Crystal & Case & Functional & Remark & Core-level Hf 4f7/2 binding-energy shift (relative to the substrate's own line) [eV] \\
\hline
aminated m-HfO₂(001) (3.8 μ-NH₂ nm⁻², 3.8 μ-OH nm⁻²) & surface Hf atom (bonded to 5 O and N, and to F of the adsorbate; 1.3 Å below the adsorbate-free surface's top heavy atom) beside reacted F2 (split into F (on N) and F (on Hf)), coverage 0.95 per nm² & HSE06 ΔSCF on r2SCAN+rVV10 geometries & its lab check passed, but had no case like this; the surface is metastable, as it has a lower form; other products may be lower; less sure for a transition metal in a compound & 0.10 \\